Calculated properties

compound; case; theory; number of gauche bonds in the tails [per cell]; mean number of bonds to the surface [per molecule]; mean bond length from the molecule's O to the surface's W [Å]
(110) face of bare tungsten; ordered monolayer of the phosphonic acid C6H6F9O3P (R-PO(OH)2 → RPO3H* + ½ H2, R = 1H,1H,2H,2H-perfluorohexyl), surface density 2.83 molecules per nm², 1 in each cell; rev-vdW-DF2; 0; 3; 2.27